Cs₂AuBi in Cmcm, no. 63, +3% biaxial strain in the (001) plane; DFT (r2SCAN); elastic strain energy 5.637 meV atom⁻¹; average in-plane stress (tensile positive) 0.664 GPa
RhC6N6H3 in P-31m, -1.2% biaxial strain in the (0001) plane; PET-OMat-S (machine-learned potential); elastic strain energy 0.280 meV atom⁻¹; average in-plane stress (tensile positive) -0.289 GPa
B1 TaC, -0.8% biaxial strain in the (001) plane; MACE-MPA-0 (machine-learned potential); elastic strain energy 3.821 meV atom⁻¹; average in-plane stress (tensile positive) -6.981 GPa
SiP₂O₆F₂ in P3̄, no. 147, +1.5% biaxial strain in the (0001) plane, other dimensions held; r2SCAN+D3(BJ); elastic strain energy 1.658 meV atom⁻¹; average in-plane stress (tensile positive) 2.363 GPa
ZrTi7Au2Ag2 in I4mm, +2.25% biaxial strain in the (001) plane; SevenNet-l3i5 (machine-learned potential); elastic strain energy 2.062 meV atom⁻¹; average in-plane stress (tensile positive) 0.750 GPa
Sc₂S₂Se in Immm, no. 71, +1.5% shear strain between [001] and [100]; PET-MAD-S 1.6 (machine-learned potential); elastic strain energy 0.687 meV atom⁻¹; τ 0.652 GPa
α-quartz GeO₂ in P3₁21, no. 152, -2% uniaxial strain along [0001]; DFT (PBEsol); elastic strain energy 1.596 meV atom⁻¹; uniaxial normal stress (compression negative) -1.823 GPa
Pd₁₀Au₂SeS in I4/mmm, no. 139, +2% uniaxial strain along [001]; PET-OMat-S (machine-learned potential); elastic strain energy 1.908 meV atom⁻¹; uniaxial normal stress (compression negative) 1.893 GPa
CaAg₂Si₂ in I4/mmm, no. 139, +2.4% biaxial strain in the (100) plane; SevenNet-0 (machine-learned potential); elastic strain energy 7.209 meV atom⁻¹; average in-plane stress (tensile positive) 2.397 GPa
Y₃Cu₄Ge₄ in Immm, no. 71, +3% uniaxial strain along [001], other dimensions held; DFT (PBEsol); elastic strain energy 9.905 meV atom⁻¹; uniaxial normal stress (compression negative) 5.902 GPa
C₁₀H₆Se₂ in P1̄, no. 2, +1% biaxial strain in the (001) plane; rVV10; elastic strain energy 0.153 meV atom⁻¹; average in-plane stress (tensile positive) 0.276 GPa
In₃VO₇ in R3m, no. 160, +2% biaxial strain in the (0001) plane, other dimensions held; PET-MAD-S 1.6+D3(BJ) (machine-learned potential); elastic strain energy 6.817 meV atom⁻¹; average in-plane stress (tensile positive) 3.657 GPa
SrCuO₆I in P3̄1c, no. 163, -3% biaxial strain in the (0001) plane, other dimensions held; DFT (r2SCAN); elastic strain energy 24.75 meV atom⁻¹; average in-plane stress (tensile positive) -9.882 GPa
ScBi₂SeS₃Cl in Cm, no. 8, +0.75% biaxial strain in the (001) plane; DFT (r2SCAN); elastic strain energy 0.781 meV atom⁻¹; average in-plane stress (tensile positive) 0.742 GPa
Zr4Ti4CuAg3 in Cm, +3% biaxial strain in the (010) plane; PET-OMat-S (machine-learned potential); elastic strain energy 11.61 meV atom⁻¹; average in-plane stress (tensile positive) 3.271 GPa
WMoP2As2 in Cm, +2.25% biaxial strain in the (010) plane; PET-OMat-S (machine-learned potential); elastic strain energy 13.69 meV atom⁻¹; average in-plane stress (tensile positive) 5.990 GPa
Sb₄Te₃ in R3̄m, no. 166, -1.5% biaxial strain in the (0001) plane; rev-vdW-DF2; elastic strain energy 3.305 meV atom⁻¹; average in-plane stress (tensile positive) -1.092 GPa
Y₃CoAl₃Si₂ in P6̄2m, no. 189, +1.5% shear strain between [0001] and [1-100]; SevenNet-0 (machine-learned potential); elastic strain energy 0.486 meV atom⁻¹; τ 0.548 GPa
MnNi₂ in P2₁/m, no. 11, -3% uniaxial strain along [100]; SevenNet-0 (machine-learned potential); elastic strain energy 4.260 meV atom⁻¹; uniaxial normal stress (compression negative) -4.234 GPa
AuInGeSe₂S₂ in C2, no. 5, -0.8% uniaxial strain along [100]; DFT (r2SCAN); elastic strain energy 0.488 meV atom⁻¹; uniaxial normal stress (compression negative) -0.732 GPa
SrO₂ in Pnma, no. 62, +0.5% biaxial strain in the (010) plane; DFT (PBEsol); elastic strain energy 0.274 meV atom⁻¹; average in-plane stress (tensile positive) 0.664 GPa
BaGa₂B₂O₇ in Cmcm, no. 63, -3% biaxial strain in the (001) plane; DFT (PBEsol); elastic strain energy 16.17 meV atom⁻¹; average in-plane stress (tensile positive) -6.921 GPa
Pd2B in Pnnm, -2.4% uniaxial strain along [010], other dimensions held; PET-OMat-S (machine-learned potential); elastic strain energy 5.344 meV atom⁻¹; uniaxial normal stress (compression negative) -5.597 GPa
gamma-GaSe in R3m, +0.8% uniaxial strain along [1-100]; PET-OMat-S+D3(BJ) (machine-learned potential); elastic strain energy 0.404 meV atom⁻¹; uniaxial normal stress (compression negative) 0.655 GPa